We ran DD-RSH-CAM with spin-orbit coupling on vacancy-ordered double perovskite Cs2SnBr6 and found that its computed bandgap energy is 3.7 eV. We ran r2SCAN+rVV10 on RbTaSe3 (No. 186) and found that its computed bandgap energy is 0.0 eV. We ran DFT-HSE06 on cubic CsCaCl3 and found that its computed bandgap energy is 6.7 eV. We ran DFT-r2SCAN on Nb6RhAu (No. 200) and found that its computed bandgap energy is 0.0 eV. When BaSrCaWO6 (No. 216) is calculated with DFT-HSE06, the computed bandgap energy is 4.3 eV. We ran DFT-r2SCAN on HfHg2 (No. 139) and found that its computed bandgap energy is 0.0 eV. When SrY2Zn2Bi4 (No. 194) is calculated with DFT-r2SCAN, the computed bandgap energy is 0.0 eV. When Na4(N3)I3 (No. 166) is calculated with DFT-PBE, the computed bandgap energy is 3.4 eV. We ran DFT-HSE06 on K3LuV2O8 (No. 164) and found that its computed bandgap energy is 5.0 eV. When EuY3S4 (No. 47) is calculated with DFT-r2SCAN, the computed bandgap energy is 0.0 eV. When Tl3CdF5 (No. 129) is calculated with r2SCAN+rVV10, the computed bandgap energy is 3.2 eV. We ran r2SCAN+rVV10 on Ac6RuI10 (No. 2) and found that its computed bandgap energy is 0.3 eV. When YHfF7 (No. 4) is calculated with DFT-HSE06, the computed bandgap energy is 9.2 eV. When Ag3AuO2 (No. 12) is calculated with DFT-HSE06, the computed bandgap energy is 1.6 eV. When ThFe12 (No. 139) is calculated with DFT-r2SCAN, the computed bandgap energy is 0.0 eV. We ran r2SCAN+rVV10 on NH4CuCl3 (No. 16) and found that its computed bandgap energy is 0.8 eV. When RbVF6 (No. 166) is calculated with DFT-HSE06, the computed bandgap energy is 4.9 eV. We ran DFT-HSE06 on Cs2SnSb2S6 (P-3) and found that its computed bandgap energy is 2.0 eV. When CsRb4AuAs2 (No. 166) is calculated with r2SCAN+rVV10, the computed bandgap energy is 1.2 eV. We ran r2SCAN+rVV10 on Cs2ScIO6 (No. 225) and found that its computed bandgap energy is 1.9 eV. We ran r2SCAN+D4 on SbSCl7 (No. 42) and found that its computed bandgap energy is 2.3 eV. We ran DFT-HSE06 on CsCuF4 (I4/mcm) and found that its computed bandgap energy is 4.3 eV. We ran DFT-HSE06 on Si2O3Br2 (No. 80) and found that its computed bandgap energy is 5.7 eV. When SnP2Se2S4 (No. 1) is calculated with DFT-HSE06, the computed bandgap energy is 1.6 eV.